[PBEsol (partly with r2SCAN force constants) + T-matrix and Boltzmann transport] 3C-SiC (F-43m), Er on Si's site, charge -1, no free-carrier scattering (remark: the same calculation in r2SCAN missed its lab check on dopants that give free carriers; the defect's scattering is probably a little low; from a small supercell, whose images affect the defect strongly): 300 K lattice thermal conductivity at a defect density of 1E17 cm-3 = 478 W/m-K, 300 K lattice thermal conductivity at a defect density of 1E18 cm-3 = 452 W/m-K, κ_lat(300 K) at a defect concentration of 1×10¹⁹ cm⁻³ = 347 W/m-K, lattice heat conductivity for 1 × 10²⁰ defects per cubic centimetre at 300 K = 157 W/m-K